DFT results

Task: estimate the PBEsol result for Mn<sub>5</sub>Fe<sub>3</sub>Co<sub>4</sub>Si<sub>4</sub> (P-43m, #215) (remark: doubtful).
Answer: formation energy -0.45 eV per atom

Q: What does MS1 give for AuIn6Bi2 (P2/m) (remark: doubtful: it includes the strain energy of another functional's geometry)?
A: The formation energy is -0.05 eV per atom.

Q: What does HSE06 give for In<sub>2</sub>Al<sub>4</sub>N<sub>3</sub>P<sub>3</sub> (Cm, #8)?
A: The formation energy is -0.34 eV per atom.

Q: What does rev-vdW-DF2 give for InGa4Bi (F-43m)?
A: The formation energy is 0.07 eV per atom.

Task: estimate the PBEsol result for Ti<sub>3</sub>TaCoAl<sub>5</sub> (P4mm, #99).
Answer: formation energy -0.42 eV per atom

Task: estimate the SCAN result for InAlSe<sub>3</sub> (Cc, #9) (remark: doubtful: it includes the strain energy of another functional's geometry).
Answer: formation energy -0.80 eV per atom

Task: estimate the PBEsol result for Ba3Sr5Ca2Zn2 (Imm2).
Answer: formation energy -0.04 eV per atom

Q: What does r²SCAN give for MgBeGe2P3Sb (P1)?
A: The formation energy is -0.21 eV per atom.

Measurements on BaSi2 (Pnma) find a formation enthalpy of -36.6 kcal/mol (298 K).
Q: What does LDA give for trigonal BaSi<sub>2</sub> (P-3m1, #164) (remark: doubtful: it includes the strain energy of another functional's geometry)?
A: The formation energy is -0.42 eV per atom.

In experiments on Al2S3 (P61), the formation enthalpy is -172.9 kcal/mol (298 K, combustion microbomb calorimetry).
Task: estimate the PBEsol result for Al2S3 (I41md).
Answer: formation energy -1.04 eV per atom

Q: What does PET-OMat-S (machine-learned potential) give for HfZr<sub>5</sub>Au<sub>2</sub>N<sub>2</sub> (I4/mmm, #139)?
A: The formation energy is -1.01 eV per atom.

Q: What does r²SCAN give for V7Si (I4/mmm)?
A: The formation energy is -0.20 eV per atom.

Q: What does r²SCAN give for a two-dimensional crystal of VTe<sub>2</sub>H (R3m, #160) (1-layer) (remark: doubtful: it includes the strain energy of another functional's geometry)?
A: The formation energy is -0.27 eV per atom.

Task: estimate the SevenNet-l3i5+D3(BJ) (machine-learned potential) result for Ga<sub>2</sub>Te<sub>5</sub> (Cmc2<sub>1</sub>, #36).
Answer: formation energy -0.22 eV per atom

Task: estimate the HSE06 result for Mg5S4Se (I4/mmm).
Answer: formation energy -1.54 eV per atom

Task: estimate the N12 result for Mn<sub>2</sub>IrRh<sub>2</sub>PtAlGa (I2<sub>1</sub>2<sub>1</sub>2<sub>1</sub>, #24) (remark: doubtful: it includes the strain energy of another functional's geometry).
Answer: formation energy -0.56 eV per atom

Task: estimate the r²SCAN result for MnFe<sub>2</sub>Ni<sub>3</sub> (P4/mmm, #123) (remark: doubtful: it includes the strain energy of another functional's geometry).
Answer: formation energy -0.05 eV per atom

Q: What does PBEsol give for Sr4Sn2SbP3 (Cm)?
A: The formation energy is -0.81 eV per atom.

Q: What does HSE06 give for CeOs<sub>2</sub>Si<sub>2</sub> (I4/mmm, #139) (remark: doubtful: it includes the strain energy of another functional's geometry)?
A: The formation energy is -0.86 eV per atom.

Q: What does r2SCAN+SOC give for SrAuAs (P-6m2, #187) (remark: doubtful: it includes the strain energy of another functional's geometry)?
A: The formation energy is -1.07 eV per atom.

Q: What does HSE06 give for Mn<sub>4</sub>CuAl<sub>5</sub> (P4/mmm, #123) (remark: doubtful: it includes the strain energy of another functional's geometry)?
A: The formation energy is -0.04 eV per atom.

Task: estimate the r²SCAN result for Zr<sub>10</sub>Ga<sub>6</sub>N (P-31m, #162).
Answer: formation energy -0.80 eV per atom

Q: What does HSE06 give for WMo<sub>2</sub>Cr (P4mm, #99) (remark: doubtful: it includes the strain energy of another functional's geometry)?
A: The formation energy is 0.29 eV per atom.

Task: estimate the SevenNet-l3i5 (machine-learned potential) result for Ag<sub>3</sub>Au<sub>2</sub>In (P1, #1).
Answer: formation energy -0.10 eV per atom

Task: estimate the r²SCAN result for Mg3PdCu (Cmcm).
Answer: formation energy -0.33 eV per atom

Task: estimate the r²SCAN result for Hf<sub>3</sub>Mn<sub>2</sub>Pd (P4/mmm, #123).
Answer: formation energy -0.27 eV per atom

Q: What does HSE06 give for Ba<sub>4</sub>Pd<sub>5</sub>Rh<sub>3</sub>Cd<sub>4</sub> (Cm, #8) (remark: doubtful: it includes the strain energy of another functional's geometry)?
A: The formation energy is -0.46 eV per atom.

Q: What does PBEsol give for CsAlTe<sub>2</sub> (C2/c, #15)?
A: The formation energy is -0.80 eV per atom.

Task: estimate the r²SCAN result for Mg<sub>3</sub>ZnAg<sub>2</sub>F<sub>10</sub> (Cm, #8).
Answer: formation energy -2.89 eV per atom

Q: What does HSE06 give for Hf<sub>3</sub>Zn<sub>3</sub>N (Fd-3m, #227) (remark: doubtful: it includes the strain energy of another functional's geometry)?
A: The formation energy is -0.72 eV per atom.

Q: What does PBEsol give for ZrSnSiGeO<sub>8</sub> (I-4m2, #119)?
A: The formation energy is -2.44 eV per atom.

Task: estimate the HSE06 result for NaLiCO<sub>3</sub> (P6<sub>3</sub>/mmc, #194).
Answer: formation energy -1.73 eV per atom